DFT results

At the PBEsol level, trigonal Mg₂Cd₄SeTe₅ (P3m1) shows a volume of 32.8 Å³/atom.